Calculated properties

CeFeCo (space group Imma), compare: mixture by BEEF-vdW -> E_f (BEEF-vdW) -0.145 eV per atom, Bayesian error estimate for the energy of formation (BEEF-vdW) 0.039 eV per atom, spread in the energy relative to the mixture of competing phases 30 meV atom⁻¹, ensemble fraction with E < E(competing-phase mixture) 94 %
NbCu2 (space group P6/mmm), compare: elements by BEEF-vdW -> E_f (BEEF-vdW) 0.013 eV per atom, Bayesian error estimate for the energy of formation (BEEF-vdW) 0.049 eV per atom
MoZn₃ (space group Pm3̄m), compare: mixture by BEEF-vdW -> E_f (BEEF-vdW) -0.031 eV per atom, Bayesian error estimate for the energy of formation (BEEF-vdW) 0.050 eV per atom, spread in the energy relative to the mixture of competing phases 47 meV atom⁻¹, ensemble fraction with E < E(competing-phase mixture) 52 %
dolomite-type SrSn(BO3)2 (space group R-3), compare: mixture by BEEF-vdW -> E_f (BEEF-vdW) -2.431 eV per atom, Bayesian error estimate for the energy of formation (BEEF-vdW) 0.231 eV per atom, spread in the energy relative to the mixture of competing phases 26 meV atom⁻¹, ensemble fraction with E < E(competing-phase mixture) 97 %
AsTe (space group Fm-3m), compare: mixture by BEEF-vdW -> E_f (BEEF-vdW) 0.158 eV per atom, Bayesian error estimate for the energy of formation (BEEF-vdW) 0.089 eV per atom, spread in the energy relative to the mixture of competing phases 64 meV atom⁻¹, ensemble fraction with E < E(competing-phase mixture) 1 %